Simulation summary

[PET-MAD-S 1.6+D3(BJ) (machine-learned potential)] AlGa₅Se₅S, 2D slab (remark: doubtful: the cell and its end members may not have kept one structure): alloy formation energy referenced to the corresponding Al₆Se₅S and Ga₆Se₅S sheets = -8.135 meV atom⁻¹